Calculated properties

Within vdW-DF, the neutral O vacancy (4-fold site) in LaO3Y in P3m1 (30-atom host supercell, chemical potentials taken from the elemental phases) (remark: doubtful: it includes the strain energy of another functional's geometry) is found to have an E_f of 6.88 eV.

Within revTPSS, the neutral Mo vacancy in a sheet of MoS2 (supercell of 36 atoms at an in-plane biaxial strain of +1.2%) is found to have an EA of 5.58 eV.

Within PBE, fcc Zr is found to have an electronic density of states near the Fermi level (within about 0.2 eV) of 1.510 states/eV per atom and a ⟨vF⟩ of 4.802 10⁵ m/s.

The neutral Al vacancy (next to 6 Al and 6 Co) in Al5Co2 in P63/mmc (periodic cell with 28 atoms) was studied in PBEsol, where its average outward displacement of the defect's nearest neighbors equals -0.066 angstrom and its maximum host-atom displacement equals 0.186 angstrom.

Within PBEsol, HgSe4Zn3 in Cm is found to have a cell volume per atom of 23.9 Å^3/atom.

Within PBE+D3(BJ), a freestanding sheet of BiO4PS4Ta2 in Cm (number of layers: 1) (remark: doubtful) is found to have an EA of 3.98 eV.

The neutral Si vacancy (next to 2 Hf, 9 Si, 2 Ti and 1 W) in Hf2Si8TiW in C222 (periodic cell with 24 atoms) was studied in PBE, where its average outward displacement of the defect's nearest neighbors equals -0.094 angstrom and its maximum host-atom displacement equals 1.241 angstrom.

The (001) facet of bcc K (13.0 Å thin film) was studied in r2SCAN (remark: doubtful: the k-mesh, or the interpolation on it, may be too coarse), where its electronic density of states near the Fermi level (within about 0.2 eV) equals 0.752 states/eV per atom.

The (10-10) surface of 2H-SiC in P63mc (13.3 Å film, hydrogen-capped) was studied in PBE+D3 (remark: doubtful: it includes the strain energy of another functional's geometry), where its surface formation energy with respect to the bulk and H2 molecules equals 0.072 J m⁻².

The neutral Ge vacancy (site 1 of 2) in a sheet of AsGeSe (24-atom host supercell, chemical potentials taken from the elemental phases) was studied in PBEsol, where its E_f equals 2.17 eV.

Within PBEsol, a freestanding sheet of MoReS2Se2 is found to have an average nearest-neighbor distance ⟨dNN⟩ of 2.418 angstrom, a distance between the outermost atomic planes of 3.636 angstrom, a cell parameter a of 6.260 angstrom, a lattice parameter b of 6.375 angstrom, an average distance between S and its 3 nearest neighbours of 2.392 angstrom and an average distance between Se and its 3 nearest neighbours of 2.529 angstrom.

Within PET-OMat-S (machine-learned potential), the (0001) facet of CdSc3 in P63/mmc (10.4 Å thin film) is found to have a surface energy γ of 1.10 J m⁻².

The (001) facet of Ge2NiPd2Ru in P-4m2 (19.2 Å thin film) was studied in r2SCAN, where its E_vac − EF equals 4.72 eV.

Within MACE-MPA-0+D3(BJ) (machine-learned potential), C at the N position (next to 3 Ge) in Ge3N8Si3 in P-6 (1 out of 16) is found to have a ΔE_sub of 2.48 eV.

Within r2SCAN, neutral Si on the Ge site in GePt4Si in Cmmm (24-atom host supercell, chemical potentials taken from the elemental phases) is found to have an E_f of -1.04 eV.

The (100) facet of AgCuIn4 in I422 (13.7 Å thin film) was studied in vdW-DF-cx, where its electronic density of states near the Fermi level (within about 0.2 eV) equals 0.446 states/eV per atom.